DFT results

We ran r2SCAN meta-GGA on the (110) zinc-blende SiGe surface (d_slab = 9.9 Å, hydrogen termination) and found that its valence band maximum below the vacuum level is 4.63 eV. We ran PBE+D3(BJ) on the (11-20) Ga2CS surface (R3m) (film thickness 7.0 Å) and found that its valence band maximum below the vacuum level is 5.20 eV.